DFT results

[r2SCAN] Zn2InVO6 (space group C2/c): number of electrons in occupied 3d states per Zn atom = 9.9, occupied Zn 3d band centre relative to the VBM = -4.22 eV, number of electrons in occupied 5s states per In atom = 0.6, occupied In 5s band centre relative to the VBM = -5.01 eV, number of electrons in occupied 5p states per In atom = 0.7, occupied In 5p band centre relative to the VBM = -3.82 eV
[r2SCAN] Pt₂AgGa₂ (space group P4/mbm, tetragonal): number of electrons in occupied 5d states per Pt atom = 9.0, mean energy of the filled platinum 5d states measured from the Fermi level = -4.16 eV, number of electrons in occupied 4d states per Ag atom = 9.8, mean energy of the filled silver 4d states measured from the Fermi level = -5.00 eV, number of electrons in occupied 4s states per Ga atom = 1.1, mean energy of the filled gallium 4s states measured from the Fermi level = -7.96 eV
[r²SCAN+U] Ba4NpZr3O12 (space group Im-3m): number of electrons in occupied 5p states per Ba atom = 5.9, occupied Ba 5p band centre relative to the VBM = -12.55 eV, number of electrons in occupied 6d states per Np atom = 1.5, occupied Np 6d band centre relative to the VBM = -4.30 eV, number of electrons in occupied 5f states per Np atom = 3.8, occupied Np 5f band centre relative to the VBM = -0.90 eV
[r²SCAN+rVV10] C₈H₁₆Cl₂N₄O₂ (space group P2₁, monoclinic): number of electrons in occupied 2p states per N atom = 3.0, occupied N 2p band centre relative to the VBM = -5.92 eV, number of electrons in occupied 3p states per Cl atom = 5.7, occupied Cl 3p band centre relative to the VBM = -0.51 eV
[r²SCAN+rVV10] La₄Bi₂N₂Se (space group C2/m, monoclinic): number of electrons in occupied 6p states per Bi atom = 3.6, mean energy of the filled bismuth 6p states measured from the Fermi level = -1.99 eV, number of electrons in occupied 2p states per N atom = 3.8, mean energy of the filled nitrogen 2p states measured from the Fermi level = -2.56 eV, number of electrons in occupied 4p states per Se atom = 4.5, mean energy of the filled selenium 4p states measured from the Fermi level = -3.78 eV
[r²SCAN+rVV10] Ba₃Cu₂As₄ (space group C2/m, monoclinic): number of electrons in occupied 5p states per Ba atom = 6.0, mean energy of the filled barium 5p states measured from the Fermi level = -13.69 eV, number of electrons in occupied 3d states per Cu atom = 9.8, mean energy of the filled copper 3d states measured from the Fermi level = -3.20 eV, number of electrons in occupied 4s states per As atom = 1.8, mean energy of the filled arsenic 4s states measured from the Fermi level = -10.75 eV
[r²SCAN+rVV10] TlScIn₂Cl₆ (space group R3̄, rhombohedral): number of electrons in occupied 6s states per Tl atom = 1.9, occupied Tl 6s band centre relative to the VBM = -3.38 eV, number of electrons in occupied 6p states per Tl atom = 0.8, number of electrons in occupied 3d states per Sc atom = 1.5, number of electrons in occupied 5s states per In atom = 1.9, occupied In 5s band centre relative to the VBM = -1.74 eV
[r²SCAN+rVV10] Rb₄ScNp₃Te₈ (space group R3̄m, rhombohedral): number of electrons in occupied 4p states per Rb atom = 6.0, occupied Rb 4p band centre relative to the VBM = -11.75 eV, number of electrons in occupied 3d states per Sc atom = 1.6, occupied Sc 3d band centre relative to the VBM = -2.29 eV, number of electrons in occupied 6d states per Np atom = 1.9, number of electrons in occupied 5f states per Np atom = 4.2
[r2SCAN] Y₆In₂ON (space group Fm3̄m, cubic): number of electrons in occupied 4d states per Y atom = 1.9, mean energy of the filled yttrium 4d states measured from the Fermi level = -2.32 eV, number of electrons in occupied 5s states per In atom = 1.1, mean energy of the filled indium 5s states measured from the Fermi level = -6.15 eV, number of electrons in occupied 5p states per In atom = 2.6, mean energy of the filled indium 5p states measured from the Fermi level = -2.04 eV
[r2SCAN] Y₆Al₂SiS₁₄ (space group P3, trigonal): number of electrons in occupied 4d states per Y atom = 1.7, number of electrons in occupied 3p states per Al atom = 1.7, number of electrons in occupied 3p states per Si atom = 2.2, number of electrons in occupied 3p states per S atom = 4.7, occupied S 3p band centre relative to the VBM = -2.17 eV
[r2SCAN] Mg5In4Sn (space group P4/mmm): number of electrons in occupied 5p states per Sn atom = 3.3, mean energy of the filled tin 5p states measured from the Fermi level = -3.25 eV
[r2SCAN] Li4RhIrGa2 (space group P-4m2): number of electrons in occupied 4p states per Ga atom = 2.4, mean energy of the filled gallium 4p states measured from the Fermi level = -2.93 eV
[r²SCAN+rVV10] RbSnCl₂F (space group P2₁/m, monoclinic): number of electrons in occupied 4p states per Rb atom = 6.0, occupied Rb 4p band centre relative to the VBM = -9.33 eV, number of electrons in occupied 5s states per Sn atom = 1.8, occupied Sn 5s band centre relative to the VBM = -4.14 eV, number of electrons in occupied 5p states per Sn atom = 1.1, occupied Sn 5p band centre relative to the VBM = -3.29 eV
[r2SCAN] Ba₂PtIrN₂ (space group Pmmm, orthorhombic): number of electrons in occupied 5p states per Ba atom = 5.9, mean energy of the filled barium 5p states measured from the Fermi level = -13.24 eV, number of electrons in occupied 5d states per Pt atom = 8.5, mean energy of the filled platinum 5d states measured from the Fermi level = -3.63 eV, number of electrons in occupied 5d states per Ir atom = 7.7, mean energy of the filled iridium 5d states measured from the Fermi level = -2.48 eV
[r2SCAN] MgZr₂Cu₂ (space group P4/mbm, tetragonal): number of electrons in occupied 4d states per Zr atom = 3.4, mean energy of the filled zirconium 4d states measured from the Fermi level = -1.80 eV, number of electrons in occupied 3d states per Cu atom = 9.6, mean energy of the filled copper 3d states measured from the Fermi level = -3.63 eV
[r2SCAN] Cs₂NaRh₃F₁₂ (space group R3̄m, rhombohedral): number of electrons in occupied 5p states per Cs atom = 6.0, occupied Cs 5p band centre relative to the VBM = -6.84 eV, number of electrons in occupied 4d states per Rh atom = 7.0, occupied Rh 4d band centre relative to the VBM = -2.10 eV, number of electrons in occupied 2p states per F atom = 5.6, occupied F 2p band centre relative to the VBM = -4.36 eV
[r2SCAN] BaHgBe₂F₈ (space group C2/m, monoclinic): number of electrons in occupied 5p states per Ba atom = 5.9, occupied Ba 5p band centre relative to the VBM = -9.18 eV, number of electrons in occupied 5d states per Hg atom = 9.9, occupied Hg 5d band centre relative to the VBM = -3.22 eV, number of electrons in occupied 2p states per F atom = 5.7, occupied F 2p band centre relative to the VBM = -2.20 eV
[r2SCAN] K2Cr2O7 (space group P-1): number of electrons in occupied 3p states per K atom = 6.0, occupied K 3p band centre relative to the VBM = -10.54 eV, number of electrons in occupied 3d states per Cr atom = 3.9, occupied Cr 3d band centre relative to the VBM = -3.40 eV, number of electrons in occupied 2p states per O atom = 4.7, occupied O 2p band centre relative to the VBM = -1.89 eV
[r2SCAN] ordered Mg₁.₅Zn₁.₅Ag (space group Pmmm, orthorhombic): number of electrons in occupied 4d states per Ag atom = 9.9, mean energy of the filled silver 4d states measured from the Fermi level = -5.64 eV, number of electrons in occupied 3d states per Zn atom = 10, mean energy of the filled zinc 3d states measured from the Fermi level = -7.79 eV
[r2SCAN] HoNi2Ge2 (space group I4/mmm): number of electrons in occupied 4p states per Ge atom = 3.1, mean energy of the filled germanium 4p states measured from the Fermi level = -3.68 eV
[r2SCAN] ScCuAgGa (space group F4̄3m, cubic): number of electrons in occupied 3d states per Sc atom = 2.0, mean energy of the filled scandium 3d states measured from the Fermi level = -2.19 eV, number of electrons in occupied 3d states per Cu atom = 9.7, mean energy of the filled copper 3d states measured from the Fermi level = -3.21 eV, number of electrons in occupied 4d states per Ag atom = 9.7, mean energy of the filled silver 4d states measured from the Fermi level = -5.72 eV
[r2SCAN] Ti₅FeIr₆ (space group Immm, orthorhombic): number of electrons in occupied 3d states per Ti atom = 2.8, mean energy of the filled titanium 3d states measured from the Fermi level = -2.99 eV, number of electrons in occupied 3d states per Fe atom = 6.6, mean energy of the filled iron 3d states measured from the Fermi level = -2.91 eV, number of electrons in occupied 5d states per Ir atom = 8.0, mean energy of the filled iridium 5d states measured from the Fermi level = -3.56 eV
[r2SCAN] Ta₃Ru (space group Cmcm, orthorhombic): number of electrons in occupied 5d states per Ta atom = 4.0, mean energy of the filled tantalum 5d states measured from the Fermi level = -2.34 eV, number of electrons in occupied 4d states per Ru atom = 7.2, mean energy of the filled ruthenium 4d states measured from the Fermi level = -3.09 eV
[r²SCAN+rVV10] Sn₆Se₅S (space group C2/m, monoclinic): number of electrons in occupied 5s states per Sn atom = 1.9, mean energy of the filled tin 5s states measured from the Fermi level = -6.40 eV, number of electrons in occupied 5p states per Sn atom = 1.7, number of electrons in occupied 4p states per Se atom = 4.5, mean energy of the filled selenium 4p states measured from the Fermi level = -3.70 eV, number of electrons in occupied 3p states per S atom = 4.6